DFT results

* α-Al2O3 (R-3c), interstitial O next to interstitial O, charge +2, C1 symmetry, atom: the defect's O with the shorter distance to its nearest O, with 1 O and 1 Al as neighbours: r²SCAN maximum eigenvalue of the atom's 3×3 on-site Hessian block (all other atoms frozen) 41.3 eV/Å², middle eigenvalue of the on-site force-constant matrix with all other atoms held fixed 17.0 eV/Å², self-force constant along the softest principal axis with the rest of the lattice frozen 9.28 eV/Å²
* HfZrO4 (Pc), C on O's site next to Si on Hf's site, polar orthorhombic phase, Hf and Zr in alternate (001) planes, charge -2, at a 4-fold site of O, C1 symmetry, atom: the defect's C, with 1 Si, 2 Zr, 1 Hf and 2 O as neighbours: r²SCAN (remark: the structure may be metastable in r2SCAN) maximum eigenvalue of the atom's 3×3 on-site Hessian block (all other atoms frozen) 29.3 eV/Å², middle eigenvalue of the on-site force-constant matrix with all other atoms held fixed 15.9 eV/Å², self-force constant along the softest principal axis with the rest of the lattice frozen 14.4 eV/Å²
* HfO2 (Pca21), N on O's site next to Ta on Hf's site, charge +2, at a 3-fold site of O, C1 symmetry, atom: the defect's N, with 1 O, 1 Ta and 2 Hf as neighbours: r²SCAN maximum eigenvalue of the atom's 3×3 on-site Hessian block (all other atoms frozen) 24.4 eV/Å², middle eigenvalue of the on-site force-constant matrix with all other atoms held fixed 14.5 eV/Å², self-force constant along the softest principal axis with the rest of the lattice frozen 10.5 eV/Å²
* gallium arsenide, Te_As-H_i, charge 0, C3v symmetry, atom: the defect's H, with 1 Ga as neighbours: r²SCAN maximum eigenvalue of the atom's 3×3 on-site Hessian block (all other atoms frozen) 10.7 eV/Å², middle eigenvalue of the on-site force-constant matrix with all other atoms held fixed 2.05 eV/Å², self-force constant along the softest principal axis with the rest of the lattice frozen 2.04 eV/Å², decrease in harmonic zero-point energy on replacing hydrogen with deuterium 57 meV